First-principles data

formula  space group  system  theory  remark  result  lab value
CuAl<sub>4</sub>  C2/m, No. 12  external pressure of 10 GPa  PBE  -  electronic density of states near the Fermi level (within about 0.2 eV) 0.356 states/eV per atom  -
Fe3AlGe  Pm-3m  -  LAK  -  electronic density of states near the Fermi level (within about 0.2 eV) 0.783 states/eV per atom; spin polarization near E<sub>F</sub> -61.79 %; max. atomic spin moment m<sub>s</sub> 2.500 Bohr magnetons  -
MoNiCu  P3m1, No. 156  -  PBE  -  electronic density of states near the Fermi level (within about 0.2 eV) 1.133 states/eV per atom; mean magnitude of the group velocity on the Fermi surface 3.728 10⁵ m/s  -
A15 Mo<sub>3</sub>Si  -  -  PBEsol  -  electronic density of states near the Fermi level (within about 0.2 eV) 0.490 states/eV per atom  -
CrMn<sub>3</sub>Ge<sub>4</sub>  R3, No. 146  -1.2% [0001] uniaxial strain  PBE  -  electronic density of states near the Fermi level (within about 0.2 eV) 0.724 states/eV per atom; spin polarization near E<sub>F</sub> 22.47 %; max. atomic spin moment m<sub>s</sub> 2.075 Bohr magnetons; energy difference ΔE with respect to the unstrained lattice 0.961 meV atom⁻¹; stress along the uniaxial loading direction (positive for tension) -1.704 GPa  -
Ta2VCN2  P3m1  on the lattice of Ta2NbCN2  MS2  -  electronic density of states near the Fermi level (within about 0.2 eV) 0.518 states/eV per atom  -
PtNi<sub>5</sub>Si<sub>3</sub>  Amm2, No. 38  biaxially strained by +2.4% in the (001) plane, cell otherwise fixed  PBEsol  -  electronic density of states near the Fermi level (within about 0.2 eV) 0.280 states/eV per atom; energy difference ΔE with respect to the unstrained lattice 17.30 meV atom⁻¹; average in-plane stress (σ<sub>xx</sub> + σ<sub>yy</sub>)/2 (tensile > 0) 9.605 GPa  -
NiO  Fm-3m  +1.6% biaxial strain in the (110) plane, other dimensions held  LDA  not the ground state  electronic density of states near the Fermi level (within about 0.2 eV) 1.034 states/eV per atom; mean magnitude of the group velocity on the Fermi surface 3.889 10⁵ m/s; max. atomic spin moment m<sub>s</sub> 0.000 Bohr magnetons  unstrained NiO (rock salt, Fm-3m): ordered moment = 2 μB (for Ni)
ZrHf<sub>2</sub>Nb<sub>2</sub>N<sub>5</sub>  Imm2, No. 44  cell parameters taken from ZrRu<sub>2</sub>Nb<sub>2</sub>N<sub>5</sub>  PBEsol  -  electronic density of states near the Fermi level (within about 0.2 eV) 0.376 states/eV per atom  -
InAs  P4/nmm, No. 129  -  PBE+D3(BJ)  doubtful  electronic density of states near the Fermi level (within about 0.2 eV) 0.188 states/eV per atom; mean magnitude of the group velocity on the Fermi surface 4.862 10⁵ m/s  -
HgRuP2  R3m  at 1.5 GPa  PBE  -  electronic density of states near the Fermi level (within about 0.2 eV) 0.778 states/eV per atom; mean magnitude of the group velocity on the Fermi surface 3.805 10⁵ m/s  -
In2B3N3Sb2  Cm  at 5 GPa  PBE  -  electronic density of states near the Fermi level (within about 0.2 eV) 0.233 states/eV per atom  -